{"compound": "triclinic Zn2SnSiBiAs3", "space_group": "#1", "method": "HSE06", "calculated minimum direct energy gap [eV]": 0.650}
{"compound": "monoclinic AlB3SbAs3", "space_group": "#6", "method": "HSE06", "calculated minimum direct energy gap [eV]": 1.160}
{"compound": "trigonal MgCd3S3Se", "space_group": "#156", "system": "biaxially strained by +1.2% in the (0001) plane", "method": "PBEsol", "calculated minimum direct energy gap [eV]": 1.036}
{"compound": "trigonal In2Al2NP3", "space_group": "#156", "method": "TASK", "remark": "doubtful: the gap is so narrow that the bands may be crossed or inverted", "calculated minimum direct energy gap [eV]": 0.099}
{"compound": "Ag3AuO2", "space_group": "R-3m", "method": "LAK", "calculated minimum direct energy gap [eV]": 0.742}
{"compound": "orthorhombic Na2PdClBr3", "space_group": "#38", "method": "evGW@r2SCAN", "calculated minimum direct energy gap [eV]": 3.865}
{"compound": "rhombohedral InBPSb", "space_group": "#160", "system": "-0.5% axial strain in the [0001] direction", "method": "B1WC", "calculated minimum direct energy gap [eV]": 1.405}
{"compound": "monoclinic GeIBr2", "space_group": "#12", "system": "under 6 GPa", "method": "LDA", "calculated minimum direct energy gap [eV]": 1.828}